Simulation summary

formula; theory; r(Rh···C) of the scissile bond in the transition structure [angstrom]; transition-state imaginary-mode wavenumber with immobile slab atoms, sign dropped [cm^-1]; net charge on the adsorbate at the saddle point (Bader partitioning) [e]; ZPE correction to E_a,fwd [eV]
the reaction Rh(CH2CHCCH2)(Cp)* → Rh(Cp)* + CH2CHCCH2* on Rh(211); rev-vdW-DF2; 2.59; 31; -0.39; -0.01